DFT results

Formula & Space group & System & Functional & Remark & Result \\
\hline
CaRuPb$_2$O$_6$ & R-3 & +4.5% [1-100] uniaxial strain, lateral dimensions fixed & DFT-r2SCAN & doubtful & strain-induced change in total energy 12.77 meV/atom \\
NiCu$_6$Zn & P4/mmm & +0.75% isotropic strain within the (001) plane & SevenNet-0 (machine-learned potential) & - & strain-induced change in total energy 0.418 meV/atom; average in-plane stress (σ$_{xx}$ + σ$_{yy}$)/2 (tensile > 0) 0.726 GPa \\
A15 V$_3$Au & Pm-3n & +2% [110] uniaxial strain, lateral dimensions fixed & DFT-r2SCAN & doubtful & strain-induced change in total energy 5.031 meV/atom \\
Pd$_2$In$_3$ & P-3m1 & -3% isotropic strain within the (10-10) plane & DFT-PBEsol & doubtful & strain-induced change in total energy 21.48 meV/atom \\
Cu2HgSnTe4 & I-42m & +1.5% biaxial strain in the (100) plane & optPBE-vdW & - & strain-induced change in total energy 1.918 meV/atom; average in-plane stress (σ$_{xx}$ + σ$_{yy}$)/2 (tensile > 0) 0.657 GPa \\
chalcopyrite CuGaS$_2$ & I-42d & -1.2% isotropic strain within the (110) plane & DFT-r2SCAN & - & strain-induced change in total energy 2.911 meV/atom; average in-plane stress (σ$_{xx}$ + σ$_{yy}$)/2 (tensile > 0) -2.010 GPa \\
K$_4$WO$_5$ & I4 & +2% equibiaxial strain in (110), other strain components zero & PET-OMat-S (machine-learned potential) & - & strain-induced change in total energy 2.945 meV/atom; average in-plane stress (σ$_{xx}$ + σ$_{yy}$)/2 (tensile > 0) 1.166 GPa \\
YHf$_2$Al$_4$ & I4/mmm & -1.6% isotropic strain within the (001) plane & BEEF-vdW & - & strain-induced change in total energy 6.795 meV/atom; average in-plane stress (σ$_{xx}$ + σ$_{yy}$)/2 (tensile > 0) -3.276 GPa \\
FeCo3Pt & P21/m & -1.5% biaxial strain in the (001) plane & PET-OMat-S (machine-learned potential) & - & strain-induced change in total energy 4.214 meV/atom; average in-plane stress (σ$_{xx}$ + σ$_{yy}$)/2 (tensile > 0) -3.865 GPa \\
pre-perovskite PbTiO$_3$ & - & -1.2% axial strain in the [001] direction & DFT-r2SCAN & - & strain-induced change in total energy 1.147 meV/atom; applied uniaxial stress (σ > 0 for tension) -1.984 GPa \\
Ag$_5$SbS$_4$ & C2/m & +1% axial strain in the [100] direction & DFT-PBEsol & - & strain-induced change in total energy 0.406 meV/atom; applied uniaxial stress (σ > 0 for tension) 0.673 GPa \\
LaTaO$_4$ & Pbca & +1.2% isotropic strain within the (001) plane & PET-OMAD-S (machine-learned potential) & doubtful & strain-induced change in total energy 3.023 meV/atom; average in-plane stress (σ$_{xx}$ + σ$_{yy}$)/2 (tensile > 0) 2.959 GPa \\
PbO2 & Pnma & -0.75% biaxial strain in the (010) plane & MACE-MPA-0 (machine-learned potential) & - & strain-induced change in total energy 0.777 meV/atom; average in-plane stress (σ$_{xx}$ + σ$_{yy}$)/2 (tensile > 0) -1.206 GPa \\
AgCu$_2$I$_4$ & P-42m & -1% isotropic strain within the (110) plane & MACE-MPA-0 (machine-learned potential) & - & strain-induced change in total energy 0.727 meV/atom; average in-plane stress (σ$_{xx}$ + σ$_{yy}$)/2 (tensile > 0) -0.351 GPa \\
AlAsSSe3 & P1 & +0.8% uniaxial strain along [010] & DFT-r2SCAN & - & strain-induced change in total energy 0.095 meV/atom; applied uniaxial stress (σ > 0 for tension) 0.145 GPa \\
ordered Hf$_{0.2}$Ti$_{0.8}$N & Immm & -0.5% axial strain in the [010] direction & GFN1-xTB (tight binding) & - & strain-induced change in total energy 0.096 meV/atom; applied uniaxial stress (σ > 0 for tension) -1.571 GPa \\